## cubic CsK (Pm-3m, no. 221), -2% biaxial strain in the (001) plane
PBEsol results
near-Fermi-level density of states (DOS, window half-width ≈ 0.2 eV): 0.968 states/eV per atom
mean carrier speed at the Fermi energy: 4.337 10⁵ m/s
total energy per atom referenced to zero strain: -0.413 meV atom⁻¹
mean biaxial stress (tension positive): 0.012 GPa

## cubic Zr3VC4 (Pm-3m, no. 221)
r2SCAN+rVV10 results
near-Fermi-level density of states (DOS, window half-width ≈ 0.2 eV): 0.323 states/eV per atom